Formula; Case; Theory; Remark; Result
Ge–O bond cleavage in Ge(OH)₃-OGe(OH)₃ (a cluster model of GeO₂) by H₂SO₄ in aqueous solution; explicit solvation by 3 extra waters, 1 molar etchant in preassociated form, associative channel; PBE0-D3(BJ)/SMD//B3LYP-D4; "this method missed its lab check; the change with temperature is unreliable"; "log10 of the Eyring rate per bond in s⁻¹ (80 °C, 1 mol/L of preassociated etchant) 6.0; log10 of the Eyring rate per bond in s⁻¹ (160 °C, 1 mol/L of preassociated etchant) 5.0"
the reactant complex of the gas-phase ligand exchange Al(CH3CH(CH3)O)(CH3)2 + Zn(C2H5)2 → Al(CH3CH(CH3)O)(C2H5)(CH3) + Zn(C2H5)(CH3); singlet; ωB97M-V//ωB97X-D3(BJ); not checked against measurements; enthalpy at 298 K relative to the separated reactants -85.8 kJ/mol
NH3 adsorbed on a free monolayer of MoS2, with one top S in 16 missing; coverage 0.72 per nm², intact; rev-vdW-DF2//r2SCAN+rVV10; not checked against measurements; adsorption energy (negative if bound) -0.23 eV
(101) surface of α-cristobalite SiO₂ with 4.9 Q³ silanols/nm²; band of the O-H stretch of weakly hydrogen-bonded OH bonded to Si (4 modes per cell), 1.6 nm² per periodic cell; r2SCAN+rVV10; "such values missed their lab check in r2SCAN+rVV10; rough for a hydrogen-bonded group"; anharmonic wavenumber (Morse estimate) 3495 cm-1